Simulation summary

rhombohedral Zr2Mn3In in R-3m, No. 166, 5 GPa / r²SCAN / volume per atom 15.4 A^3/atom
triclinic C5H4N2O3Te2 in P-1, No. 2, 2 GPa / rVV10 / volume per atom 12.0 A^3/atom
wurtzite GeC, -2.25% isotropic strain within the (0001) plane / LDA / volume per atom 11.2 A^3/atom
hexagonal Zr3PtNiZnAl3 in P-6, No. 174 / r²SCAN / volume per atom 17.0 A^3/atom